Calculated properties

With r2SCAN+rVV10, we obtain for a XeF2(310) slab (I4/mmm, #139) a surface energy of 0.2 J m-2. With r2SCAN meta-GGA, we obtain for a Ni4O5(301) slab (I4/m, #87) a surface energy of 1.0 J m-2. With r2SCAN+rVV10, we obtain for a Li2AgSb(331) slab (F-43m, #216) (remark: may be polar) a surface energy of 0.7 J m-2. Calculations on an AgCuGa2Te2Se2(11-1) slab (C2, #5) with r2SCAN+rVV10 yield a surface energy of 0.5 J m-2. With r2SCAN meta-GGA, we obtain for a MgCrCo2P2(100) slab (P21/m, #11) a surface energy of 1.5 J m-2. With r2SCAN+rVV10, we obtain for the (011) surface of ZnN2O2F4 (P21/c) a surface energy of 0.3 J m-2. Calculations on a NbV2(100) slab (Fd-3m, #227) with r2SCAN+rVV10 yield a surface energy of 3.1 J m-2. With r2SCAN+U, we obtain for a Sr3LaAgMn2O9(10-11) slab (P321, #150) (remark: may be polar) a surface energy of 1.2 J m-2. Calculations on the (110) surface of orthorhombic MgSiN2 (Pna21) with r2SCAN+rVV10 (remark: may be polar) yield a surface energy of 2.6 J m-2. Calculations on a Li2MoSiN4(112) slab (I-4, #82) with r2SCAN meta-GGA yield a surface energy of 1.5 J m-2. With r2SCAN meta-GGA, we obtain for a PtSnO4(201) slab (P-421m, #113) a surface energy of 1.9 J m-2. Calculations on the (10-11) surface of Zr4CN3 (P-3m1) with r2SCAN meta-GGA yield a surface energy of 2.2 J m-2.